First-principles data

Crystal	Space group	System	Method	Volume [A^3/atom]
Ga3Al5O12	R-3, No. 148	spin polarisation off	hybrid DFT (HSE06)	9
TlScSe2	R-3m	-	hybrid DFT (HSE06)	26
KBaGeNbO6	F-43m, No. 216	-	DFT (r2SCAN)	12
W2SeS3	P-6m2, No. 187	-	r2SCAN+D4	19